formula	symmetry	system	method	remark	result
interstitial oxygen in amorphous InGaZnO4	-	at a site where it rests at charge 0 as a peroxide ion, with O bonded to Ga at 1.85 Å, In at 2.28 Å, In at 2.29 Å, and O bonded to Zn at 1.96 Å, In at 2.22 Å, Fermi level at the conduction band minimum, against ½O2	HSE06 (relaxed in HSE06)	a learned potential made the glass; not checked against measurements, and a related check on crystals missed; one site in one model	charged-state formation energy (q = 0) 1.25 eV; charged-state formation energy (q = -1) 0.62 eV; charged-state formation energy (q = -2) -0.81 eV
gaseous Pd(iPr-fmd)2	-	iPr-fmd: N,N'-diisopropylformamidinato	PBE0-D3(BJ)	-	shortest Pd-N distance, centre to ligand 2.044 Å; largest Pd-N separation between central Pd and a ligand N 2.076 Å; intrinsic atomic orbital charge on the central Pd 0.66 e; q(Pd) of the central atom from Bader analysis 0.74 e
solid NiCl2	R-3m	etch reaction NiCl2(s) + Htfac(g) → NiCl(tfac)(g) + HCl(g) (tfac = trifluoroacetylacetonate)	ωB97M-V//r²SCAN+rVV10	only r2SCAN+rVV10 has a lab check's verdict	overall reaction energy, normalized per atom removed 2.33 eV
hexagonal Ag2Ba	P6/mmm	structure optimized with r2SCAN	DFT-r2SCAN	-	a-axis ρ₀λ figure of merit in the constant-mean-free-path approximation 19.7 ×10⁻¹⁶ Ω m²; ρ₀λ product along c (constant mean free path approximation) 33.0 ×10⁻¹⁶ Ω m²; ρ0λ from the directionally averaged conductivity in the constant-mean-free-path approximation 22.7 ×10⁻¹⁶ Ω m²